AlGaN2 (P3m1), uniaxially strained by +1.2% along [0001]; MACE-MPA-0+D3(BJ) (machine-learned potential); V/N: 11.0 Å3/atom